1. Ti6CuSn2 [P-62m]: DFT-PBEsol elastic constant C33 134.2 GPa, elastic constant C44 81.96 GPa, Poisson's ratio (Hill average) 0.309, longitudinal speed of sound in a polycrystal 5.605 km/s, transverse speed of sound in a polycrystal 2.946 km/s, elastic Debye temperature 379.3 K
2. AuNO2F6 [P2/m], at 0.5 GPa: B3LYP theoretical smallest direct gap 4.371 eV
3. ScPt2Ga [I-4m2]: r²SCAN+D3(BJ)-ATM+SOC volume 15.8 Å³ per atom
4. YLiSTe [R-3m]: DFT (r2SCAN) theoretical smallest direct gap 2.699 eV
5. CsNaPH [P3m1], at 3 GPa: DD-r²SCANH theoretical smallest direct gap 3.283 eV
6. Y4PSb3 [Cmmm]: DFT (r2SCAN) energy of formation -1.48 eV per atom
7. SrAuSn2Si [I4mm]: optB86b-vdW density of states within about 0.2 eV of the Fermi level 0.259 states/eV per atom
8. TiAuInGa [Pmmm]: hybrid DFT (HSE06) volume 17.6 Å³ per atom
9. NiPdZn10 [C2/m]: DFT-PBEsol bulk modulus 120 GPa
10. LaMo2Si2C [P4/mmm]: PET-OMAD-S (machine-learned potential) shear modulus (Hill average) 90.12 GPa, Young's modulus (Hill average) 227.6 GPa, elastic constant C11 350.0 GPa, elastic constant C12 80.88 GPa, elastic constant C13 85.44 GPa, elastic constant C33 249.5 GPa
11. Be6Te5O [P31m]: PET-OMAD-S (machine-learned potential) shear modulus (Hill average) 45.50 GPa, Young's modulus (Hill average) 112.0 GPa, highest zone-centre vibration of the computed cell 615.7 cm⁻¹, energy of mixing from BeO and BeTe in the P63mc structure 176.8 meV/atom, Poisson's ratio (Hill average) 0.231, longitudinal speed of sound in a polycrystal 4.988 km/s
12. Cu5InTe [P4/mmm]: hybrid DFT (HSE06) bulk modulus 88 GPa
13. Al2B4As3Sb3 [P3m1]: DFT (LDA) theoretical band gap 0.45 eV
14. TiNbAl6 [Cmmm]: DFT (LDA) theoretical band gap 0.00 eV
15. Ge2N2O [Cmc2_1], +2% strain applied along the [010] axis: DFT-PBEsol energy relative to the unstrained cell 2.426 meV/atom, uniaxial stress, positive in tension 2.986 GPa
16. Zn4STe3 [P3m1]: optB88-vdW shear modulus (Hill average) 22.11 GPa, Young's modulus (Hill average) 57.43 GPa, elastic constant C11 77.45 GPa, elastic constant C12 35.38 GPa, elastic constant C13 26.46 GPa